Computed values

CaPd3Au2 [R-3m], (0001) surface, 7.0 Å film | DFT (r2SCAN) | surface energy: 1.14 J/m2
CdHg$_{3}$Zn$_{2}$Te$_{6}$ [Pm, No. 6], Hg$_{\mathrm{i}}^{0}$ defect, 24-atom cell, chemical potentials of the pure elements | SCAN (remark: doubtful: it includes the strain energy of another functional's geometry) | formation energy: 1.54 eV
(11-20)-oriented HgSbAs surface [R3m, No. 160], thickness t = 3.9 Å | DFT (PBEsol) | work function: 4.57 eV
Sc$_{6}$Bi$_{3}$TeS$_{2}$ [C2/m, No. 12] | DFT (PBEsol) | formation energy: -1.18 eV/atom
(100)-oriented In$_{2}$Al$_{3}$P$_{2}$As$_{3}$ surface [C2, No. 5], thickness t = 18.2 Å | r2SCAN+SOC (remark: doubtful: it includes the strain energy of another functional's geometry) | surface energy: 1.13 J/m2
Cd$_{2}$SnO$_{4}$ (cadmium orthostannate) [Pbam, No. 55], P$_{\mathrm{O}}$ defect (5-fold site), site fraction 1/16 | DFT (PBEsol) (remark: doubtful) | net spin moment of the cell: 0.500 μB | largest spin moment on one atom: 0.150 μB
(100)-oriented YNi$_{4}$Sb$_{2}$ surface [P4$_{2}$/mnm, No. 136], thickness t = 3.7 Å | optPBE-vdW | work function: 4.52 eV
HfSe$_{3}$ (hafnium triselenide) [P2$_{1}$/m, No. 11], two-dimensional crystal, 1L | LDA (VWN) | calculated smallest direct gap: 0.540 eV
(11-20)-oriented InSnBr$_{3}$ surface [R3c, No. 161], thickness t = 8.0 Å | hybrid DFT (HSE06) | calculated band gap: 2.97 eV
In$_{2}$GaAl$_{3}$Sb$_{6}$ [Pmm2, No. 25], Zn$_{\mathrm{Al}}$ defect (site 1 of 2), site fraction 1/6 | SevenNet-0 (machine-learned potential) | substitution energy: 0.06 eV
skutterudite SrPt$_{4}$Ge$_{12}$, Si$_{\mathrm{Ge}}$ defect, 8.33% Si substitution | rev-vdW-DF2 | density of states within about 0.4 eV of the Fermi level: 0.469 states/eV per atom
(010)-oriented Y$_{5}$HfN$_{6}$ surface [C2/m, No. 12], thickness t = 15.2 Å | hybrid DFT (HSE06) (remark: doubtful: it includes the strain energy of another functional's geometry) | surface energy: 2.19 J/m2
chalcopyrite zinc silicon arsenide, Ru$_{\mathrm{Si}}$ defect, site fraction 1/8 | DFT (r2SCAN) | lattice constant a: 5.605 Å | lattice constant c: 10.94 Å | mean distance from the doped site to its 4 nearest neighbours: 2.359 Å | change in volume per atom: 0.047 %
TiSn$_{3}$S$_{2}$Se$_{6}$, two-dimensional crystal | DFT (PBEsol) | work function: 5.85 eV
V$_{2}$Ir$_{3}$Zn [P4/mmm, No. 123], Au$_{\mathrm{Zn}}$ defect, site fraction 1/4 | rev-vdW-DF2 (remark: doubtful: it includes the strain energy of another functional's geometry) | substitution energy: 1.12 eV
(010)-oriented AgCuSnTe$_{3}$ surface [P2$_{1}$/m, No. 11], thickness t = 6.4 Å | DFT (r2SCAN) | calculated smallest direct gap: 0.218 eV
ZrNi$_{2}$Si$_{2}$ [I4/mmm, No. 139], vanadium at the Zr position, site fraction 1/5 | r2SCAN+rVV10 | density of states within about 0.4 eV of the Fermi level: 0.574 states/eV per atom | spin polarisation near the Fermi level: 0.33 % | net spin moment of the cell: 1.38 μB | largest spin moment on one atom: 1.959 μB
(100)-oriented RbAg$_{2}$Cl$_{3}$ surface [Immm, No. 71], thickness t = 8.5 Å | DFT (r2SCAN) | calculated smallest direct gap: 2.972 eV
Lu2Si2O7 [C2/m] | DFT-LDA (remark: doubtful: it includes the strain energy of another functional's geometry) | formation energy: -3.50 eV/atom
ordered PdIn$_{0.5}$Al$_{0.5}$ [P4/mmm, No. 123] | DFT (PBEsol) (remark: without LO-TO splitting) | highest zone-center phonon frequency: 286 cm-1
Fe2Al3Si [Fd-3m], As substituting for Al, 1 in 12 | DFT-LDA | density of states within about 0.4 eV of the Fermi level: 0.570 states/eV per atom
(11-20)-oriented ScAgGa surface [P6$_{3}$/mmc, No. 194], thickness t = 4.4 Å | DFT (r2SCAN) | mean distance to the nearest neighbour: 2.785 Å | distance between the film's outermost nuclei: 2.673 Å | shortest distance between two atoms: 2.735 Å
(010)-oriented cementite-type Cr$_{3}$C surface, thickness t = 13.2 Å | DFT (r2SCAN) | surface energy: 3.62 J/m2
ZrTaSn2S8 [P2/m], neutral Zr-on-Sn antisite (site 1 of 2), 24-atom cell, from the pure elements | HSE06+D3(BJ) (remark: doubtful: it includes the strain energy of another functional's geometry) | formation energy: -3.06 eV
In2Ga3P3S3 [Pmm2] | PET-MAD-S 1.6 (machine-learned potential) | volume: 23.1 Å³/atom
(0001)-oriented Mg$_{3}$Pd$_{4}$Al$_{2}$ surface [P-3m1, No. 164], thickness t = 8.4 Å | DFT (r2SCAN) | mean distance to the nearest neighbour: 2.625 Å | distance between the film's outermost nuclei: 7.130 Å | shortest distance between two atoms: 2.546 Å
ordered Mg$_{0.5}$Hg$_{0.5}$Te [I-42d, No. 122], Cl$_{\mathrm{Te}}$ defect, site fraction 1/20 | vdW-DF3-opt1 (remark: doubtful: it includes the strain energy of another functional's geometry) | substitution energy: -0.78 eV
Pd2Ni [C2/m], (001) surface, 11.6 Å film | DFT (PBEsol) | mean distance to the nearest neighbour: 2.527 Å | distance between the film's outermost nuclei: 10.00 Å | shortest distance between two atoms: 2.489 Å
Hf$_{2}$TaS$_{5}$Te [P3m1, No. 156], Cl$_{\mathrm{S}}$ defect (site 4 of 5), site fraction 1/20 | HSE06+D3(BJ) | substitution energy: 0.27 eV
ScNbRuRh [F-43m, No. 216] | DFT (PBEsol) | calculated band gap: 0.00 eV
Cs$_{2}$Ga$_{3}$ [Fmmm, No. 69] | BEEF-vdW | calculated gap between filled and empty levels: 0.016 eV
Cu$_{4}$Zn$_{2}$SnGeSe$_{8}$ [Amm2, No. 38] | DFT (PBEsol) | formation energy: -0.35 eV/atom